Task: estimate the HSE06 result for the (1 0 1) surface plane of L10 PtV (15.4 Å thick layer) (remark: doubtful: it includes the strain energy of another functional's geometry).
Answer: surface formation energy 2.6 J/m2

Q: What does HSE06 give for the (11-20) surface of LiNbO2 in R3m (7.2 Å film)?
A: The surface formation energy is 2.4 J/m2.

Task: estimate the r2SCAN+D3(BJ)+SOC result for the (1 0 0) surface plane of tetragonal CuPtRhNb in No. 119 (5.9 Å thick layer) (remark: doubtful: it includes the strain energy of another functional's geometry).
Answer: surface formation energy 3.2 J/m2

Task: estimate the PET-OMat-S (machine-learned potential) result for the (0 1 0) surface plane of orthorhombic Sn4Zn in No. 68 (11.8 Å thick layer).
Answer: surface formation energy 0.3 J/m2

Task: estimate the r²SCAN result for the (0 0 1) surface plane of scheelite rubidium perrhenate (16.2 Å thick layer).
Answer: surface formation energy 0.2 J/m2

Task: estimate the optPBE-vdW result for the (100) surface of Y2ZrCo2 in Immm (7.5 Å film) (remark: doubtful: it includes the strain energy of another functional's geometry).
Answer: surface formation energy 1.5 J/m2

Task: estimate the PBEsol result for the (1 1 0) surface plane of tetragonal Fe4NbHf5 in No. 123 (4.4 Å thick layer).
Answer: surface formation energy 2.1 J/m2

Q: What does r²SCAN give for the (1 1 0) surface plane of tetragonal Mn5MoV4 in No. 123 (8.1 Å thick layer)?
A: The surface formation energy is 3.3 J/m2.

Task: estimate the PET-OMat-S (machine-learned potential) result for the (0 1 0) surface plane of orthorhombic lithium ozonide in No. 44 (9.9 Å thick layer).
Answer: surface formation energy 0.3 J/m2

Q: What does r²SCAN give for the (1 0 0) surface plane of tetragonal PtK2RbO4 in No. 119 (6.3 Å thick layer)?
A: The surface formation energy is 0.5 J/m2.

Q: What does PBEsol give for the (1 1 0) surface plane of tetragonal ZrHf4C5 in No. 139 (9.2 Å thick layer)?
A: The surface formation energy is 2.0 J/m2.

Task: estimate the HISS result for the (110) surface of Y4AgIn in P4/mmm (5.0 Å film) (remark: doubtful: it includes the strain energy of another functional's geometry).
Answer: surface formation energy 0.9 J/m2

Q: What does HSE06 give for the (11-20) surface plane of rhombohedral PdBaGe2 in No. 166 (4.3 Å thick layer) (remark: doubtful: it includes the strain energy of another functional's geometry)?
A: The surface formation energy is 0.7 J/m2.

Q: What does vdW-DF-cx give for the (0 0 1) surface plane of tetragonal TaTiSb in No. 139 (7.1 Å thick layer) (remark: doubtful: it includes the strain energy of another functional's geometry)?
A: The surface formation energy is 1.0 J/m2.

Task: estimate the PBEsol result for the (0 1 0) surface plane of orthorhombic Zn5Pd in No. 65 (11.5 Å thick layer).
Answer: surface formation energy 1.3 J/m2

Q: What does PBEsol give for the (10-10) surface plane of trigonal V7Ti5 in No. 164 (4.3 Å thick layer)?
A: The surface formation energy is 2.2 J/m2.

Task: estimate the PET-OMat-S (machine-learned potential) result for the (1 1 0) surface plane of cubic PdPtHfMg in No. 216 (11.4 Å thick layer).
Answer: surface formation energy 1.3 J/m2

Q: What does PBEsol give for the (1 1 0) surface plane of tetragonal cadmium silicon phosphide in No. 122 (6.0 Å thick layer)?
A: The surface formation energy is 0.8 J/m2.

Q: What does HSE06 give for the (10-10) surface plane of trigonal indium(I) sulfide in No. 157 (17.1 Å thick layer) (remark: doubtful: it includes the strain energy of another functional's geometry)?
A: The surface formation energy is 0.2 J/m2.

Task: estimate the r2SCAN-L result for the (0001) surface plane of hexagonal indium(I) selenide in No. 194 (11.3 Å thick layer) (remark: doubtful: it includes the strain energy of another functional's geometry).
Answer: surface formation energy 0.1 J/m2

Task: estimate the PET-OMat-S (machine-learned potential) result for the (10-10) surface plane of hexagonal SnFe3Hf2 in No. 194 (4.4 Å thick layer).
Answer: surface formation energy 2.2 J/m2

Task: estimate the HSEsol result for the (10-10) surface plane of hexagonal Re2Lu in No. 194 (4.6 Å thick layer) (remark: doubtful: it includes the strain energy of another functional's geometry).
Answer: surface formation energy 2.7 J/m2

Q: What does HSE03+SOC give for the (10-10) surface plane of trigonal Ga2Pd2ScLa in No. 164 (3.8 Å thick layer) (remark: doubtful: it includes the strain energy of another functional's geometry)?
A: The surface formation energy is 1.5 J/m2.

Task: estimate the TM result for the (11-20) surface plane of rhombohedral Cu2NiCo in No. 166 (7.4 Å thick layer) (remark: doubtful: it includes the strain energy of another functional's geometry).
Answer: surface formation energy 2.7 J/m2